Calculated properties

With LC-ωPBE-D3(BJ)/SMD//B3LYP-D4 with no outer waters, we obtain for the aqueous conversion of [Co(C3H2O4)(OH)(H2O)3] (octahedral, singlet, ligand bound by 2 carboxyl O) to [Co(C3H2O4)(OH)(H2O)4] (octahedral, singlet, ligand bound by 1 carboxyl O) (balanced by liquid water; ligand, in any protonation state: malonate) (remark: not checked against measurements) a standard Gibbs energy change at 25 °C of 35.0 kJ/mol.
Calculations on an O atom (neighbours Zn at 2.03 Å (which has 4 O), Zn at 2.14 Å (4 O), In at 2.16 Å (5 O), In at 2.18 Å (6 O); 2.6 Å from the defect) at an O vacancy holding one H (charge -1; as H on metal; the missing O was bonded to 3 In and 1 Zn; nearest metals In at 2.1 Å, In at 2.1 Å, In at 2.4 Å, Zn at 2.4 Å and Zn at 3.0 Å) in amorphous InGaZnO4 with r2SCAN ΔSCF (remark: not checked against measurements; a learned potential made the glass; it may ionize in a larger cell; metals trap two of the electrons, and in HSE06 such forms are almost never as stable as charge +1; without the cell's charged background, about 0.2 eV higher per unit of positive charge) yield a core-level O 1s binding-energy shift (relative to its element's mean in the defect-free film) of -0.86 eV.
Calculations on the reaction cyclo[CH2CH2CH2CH2CH2]* → cyclo[CH2CH2CH2CH2CH]* + H* on Pt(111) with RPBE//rev-vdW-DF2 (remark: the reactant is unbound in this method, so this means little) yield an activation barrier from the adsorbed reactant of 0.86 eV.
With r2SCAN, we obtain for the F_O–La_Hf complex in ordered Hf0.5Zr0.5O2 (space group Pc, no. 7) (an ordered alloy, in its lowest form at each charge) (remark: not checked against measurements) a lowest principal value of the elastic dipole (positive if it expands the crystal) (charge -2, Fermi level at the valence band top) of 16.0 eV, a middle principal value of the elastic dipole (positive if it expands the crystal) (charge -2, Fermi level at the valence band top) of 24.7 eV and a highest principal value of the elastic dipole (positive if it expands the crystal) (charge -2, Fermi level at the valence band top) of 34.4 eV.
With rev-vdW-DF2, we obtain for HCO on (CH3)3CN/Mo(110) at a precoverage of 2.9 (CH3)3CN/nm² (1.75 nm² cell) (remark: this method missed its lab check on clean surfaces) a formation energy (against CH4(g), H2O(g) and H2(g)) of 0.55 eV.
Calculations on an O atom (bonded to 4 In; to 3 In without the defect; 3.01 Å from the defect) at an O vacancy holding one H (charge +1; as H on metal; the missing O was bonded to 4 In; nearest metals In at 2.1 Å, In at 2.2 Å, In at 2.3 Å, In at 2.8 Å and In at 3.8 Å) in a-InGaZnO (In:Ga:Zn = 4:1:1) with r2SCAN (remark: not checked against measurements; a learned potential made the glass; without the cell's charged background, about 0.2 eV higher per unit of positive charge; with the core hole its sign may differ) yield an initial-state O 1s binding-energy shift (relative to its element's mean in the defect-free film) of 0.20 eV and an initial-state O 1s binding-energy shift (relative to the same atom without the defect) of 0.11 eV.
With r2SCAN+rVV10, we obtain for a C atom (in C6H18N3Zr; bonded to 3 H and N; one of 6 alike) of the adsorbed product of the step O-H* + Zr(NMe2)4 → O-Zr(NMe2)3* + HNMe2 on hydroxylated monoclinic HfO2(-111), with 2.3 terminal OH, 2.3 bridging OH and 2.3 H2O per nm² (coverage 0.76 per nm²) (remark: the product may have lower forms) a shortest bond length C-H of 1.09 Å, a longest bond length C-H of 1.10 Å, a bond length C-N of 1.45 Å and a height above the adsorbate-free surface's top heavy atom of 2.7 Å.
With PBEsol on r2SCAN geometries, we obtain for Ga dissolved in tetragonal molybdenum disilicide (space group I4/mmm, no. 139) (rich limits set by the pure elements or spontaneous vacancies, ignoring other compounds) (remark: the same calculation in r2SCAN missed its lab check; may not be converged with the cell's size; this route is in doubt) an equilibrium activation energy of diffusion by Si vacancies, from its most stable site (Mo-rich) of 2.44 eV and an equilibrium activation energy of diffusion by Si vacancies, from its most stable site (Si-rich) of 3.34 eV.
Calculations on the reaction Sc(Me-amd)Cp2(g) + 1/2 Si2H6(g) → ScSi(s) + 5/2 CpH(g) + 3/2 HCN(g) + 11/4 H2(g) + 1/4 N2(g) (Me-amd: N,N'-dimethylacetamidinate) with rev-vdW-DF2 (remark: this method missed its lab check, putting depositions too far uphill) yield an electronic reaction energy of 5.80 eV, a reaction free energy with each gas at 1 bar (200 °C) of 1.66 eV, a reaction free energy with each gas at 1 bar (300 °C) of 0.93 eV and a reaction free energy with each gas at 1 bar (400 °C) of 0.19 eV.
With r2SCAN+rVV10, we obtain for diamond(100)-(2×1), with one H on each dimer atom, after adsorbing 2.0 O per nm² (1.01 nm² cell) (remark: a rebuilt layer, which a real surface needn't reach) a mean Bader charge before the modification (surface C bonded to 1 O of the added atoms) of 0.01 e, a mean Bader charge after the modification (surface C bonded to 1 O of the added atoms) of 0.51 e, a mean length of the intact back bonds to C before the modification (surface C bonded to 1 O of the added atoms) of 1.550 Å and a mean length of the intact back bonds to C after the modification (surface C bonded to 1 O of the added atoms) of 1.550 Å.
With TASK on r2SCAN geometries, we obtain for P6_3mc ZnO with a substitutional Lu_Zn concentration of 5.9×10²⁰ cm⁻³ (1.39% of Zn sites) (periodic array of neutral dopants, at the undoped r2SCAN lattice, no spin-orbit coupling) (remark: not checked against measurements) a Fermi level above the conduction band edge of 0.783 eV.
With r2SCAN+rVV10, we obtain for the reaction Si-C + HCl → Si-Cl + H-C of one molecule with one Si-C bond in amorphous SiOCN with 11% H (modelled as Si40O40N18C10H14) (lowest found in a search over such bonds) (remark: barely checked against measurements; the glass is a bond-switching model; probably about 0.2 eV too low, to judge by coupled cluster on molecules; includes a lasting rearrangement of the glass; a higher saddle may lie on the way) a transition-state energy (relative to the free gas and the empty glass) of 0.71 eV.
Calculations on an O atom (bonded to 3 In and 1 Zn at 2.05 to 2.23 Å) in a-InGaZnO (In:Ga:Zn = 2:1:1) (defect-free, quenched sample 8) with HSE06 on r2SCAN geometries (remark: such values missed their lab check; a learned potential made the glass) yield a quadrupole coupling C_Q of ¹⁷O of -2.22 MHz.
Calculations on the recoil ejection of Cl from the surface of initially clean Cu(110) with 11.2 Cl atoms added per nm² (kick along the outward normal to the Cl atom, which has 2 Cl-Cu bonds to the surface and is outermost, 0.72 nm² cell at 0 K) with r2SCAN yield a mean length of its Cl-Cu bonds to the surface (before the kick) of 2.23 Å, a Bader charge of the kicked Cl (before the kick) of -0.53 e and a mean Bader charge of the Cu bonded to it (before the kick) of 0.52 e.
With RPBE//rev-vdW-DF2, we obtain for the reaction Rh(CH2CHCH2)(CO)2* → Rh(CH2CHCH)(CO)2* + H* on Si-terminated MnP-type RhSi(011) (axes b < a < c) precovered with 12.6 H per nm² (1.58 nm² cell) (remark: the layer rearranges into a higher form than its reference, and a lower one may exist) an energy of the transition state relative to the gas-phase reactant of 2.44 eV and an energy of the transition state less that on the clean surface, both relative to the gas of 2.25 eV.
Calculations on the N_O–N_O complex in C-type yttrium(III) oxide (charge +1, spin 1/2, about C2 symmetry, nucleus: O with 4 Y at 2.24 to 2.33 Å, 2.97 Å from the atom with the most spin, mean of 2 alike) with r2SCAN on HSE06 geometries (remark: in a test radical the isotropic part was over 25% off the all-electron value) yield an isotropic ¹⁷O hyperfine coupling a of 0.79 MHz and an axial ¹⁷O hyperfine coupling b (A∥ = a + 2b) of -0.10 MHz.
With LAK on r2SCAN geometries, we obtain for an O atom (bonded to 2 Ga and 1 Zn; to 3 Ga without the defect; 2.52 Å from the defect) at interstitial H (charge -1; as a hydroxyl; nearest metals Ga at 2.4 Å, Ga at 2.4 Å, Ga at 2.5 Å, In at 2.6 Å and Ga at 2.8 Å) in a-InGaZnO (In:Ga:Zn = 1:4:1) (remark: such values missed their lab check; a learned potential made the glass; metals trap two of the electrons, and in HSE06 such forms are almost never as stable as charge +1; includes a lasting rearrangement of the glass) a quadrupole coupling C_Q of ¹⁷O of 3.96 MHz.
With r2SCAN on r2SCAN+rVV10 geometries, we obtain for a surface Mg atom (bonded to 5 O, and to F of the adsorbate; level with the adsorbate-free surface's top heavy atom) beside intact adsorbed hexafluoroacetylacetone (enol) on bare MgO(100) (coverage 0.71 per nm²) (remark: at best metastable, as a reacted form is lower; a bond of the surface opens) a Bader charge of Mg (ground state) of 1.68 e and a Bader charge of Mg (with the core hole, counting its charge) of 2.28 e.
With HSE06, we obtain for Zn_Hf near the a-HfO2/a-InGa3Zn2O8 interface (5.6 Å into the amorphous HfO2 from interface 2, at a site bonded to 7 O, Fermi level at the VBM of amorphous InGa3Zn2O8, against hcp Zn and hcp Hf) (remark: one site in one model; not converged with the cell's size; a hybrid's energy for a metal is a doubtful reference; not checked against measurements) a formation energy (charge +2) of 7.22 eV and a formation energy (charge +1) of 8.51 eV.
With r2SCAN molecular dynamics, we obtain for the recoil ejection of AlF2 from the surface of reconstructed OH-terminated amorphous Al2O3 surface with 5.4 HF/nm² added (kick along the outward normal to the group AlF2 as a whole, which has 2 Al-O and 1 Al-F bonds to the surface and whose Al lies 1.29 Å below the highest atom, 1.11 nm² cell at 0 K, one trajectory after a recoil of 10.2 eV, the departing fragment being the kicked atoms with any ligands that hung on them, less any that have broken away) (remark: may be off, as the trajectory didn't conserve energy well; a learned potential made the glass) a greatest force pulling the departing fragment back of 4.62 eV/Å and a rise of the departing fragment at the greatest force of 1.54 Å.
Calculations on the hydrolysis of the Ge-Ge bond in Ge(GeH3)(OH)2-GeH3 (a cluster model of germanium) in aqueous solution (2 further explicit waters, in pure water, direct path with no adduct) with r2SCAN-D4/SMD//B3LYP-D4 (remark: this method missed its lab check; the change with temperature is unreliable; ωB97M-V's barriers for Ge and SiGe are far above those from measured etch rates) yield a log10 of the Eyring rate per bond in s⁻¹ (80 °C, in pure water) of -8.2 and a log10 of the Eyring rate per bond in s⁻¹ (160 °C, in pure water) of -6.0.
Calculations on dissociation of adsorbed SiH2Cl2 into SiH2Cl* and Cl* on Si-terminated NiSi2(111) bearing 1.7 PF3 per nm² (1.15 nm² cell) with r2SCAN+rVV10//rev-vdW-DF2 (remark: not checked against measurements; an adsorbed state may be short-lived) yield a reaction energy (each species adsorbed separately) of -1.17 eV.
With HSE06-D3(BJ)//r2SCAN+rVV10 with a CCSD(T) cluster correction, we obtain for the reaction O-SiH2(NHtBu)* + OH → O-SiH(NHtBu)* + H2O (hydrogen abstraction by a radical; following O-H* + SiH2(NHtBu)2 → O-SiH2(NHtBu)* + tBuNH2; the grafted Si is bonded to one O of the surface) on α-cristobalite SiO2(101) with 4.9 single silanols per nm² (1.63 nm² cell) (remark: not checked against measurements) a reaction energy (from the separated reactants to the separated products) of -1.14 eV, a reaction energy (from the separated reactants to the adsorbed products, before desorption) of -1.25 eV and a desorption energy of the gaseous product of 0.11 eV.
Calculations on the gas-phase abstraction Mo(PhMe)2 + H → Mo(cyclo[C(CH2)CHCHCHCHCH])(PhMe) + H2 with transition-state theory with Eckart tunneling on PBE0-D3(BJ)//ωB97X-D3(BJ) (remark: not checked against measurements) yield a log10 of the rate constant in cm³ molecule⁻¹ s⁻¹ (100 °C, high-pressure limit) of -12.8, a log10 of the rate constant in cm³ molecule⁻¹ s⁻¹ (200 °C, high-pressure limit) of -12.3, a log10 of the rate constant in cm³ molecule⁻¹ s⁻¹ (300 °C, high-pressure limit) of -12.0 and a log10 of the rate constant in cm³ molecule⁻¹ s⁻¹ (400 °C, high-pressure limit) of -11.7.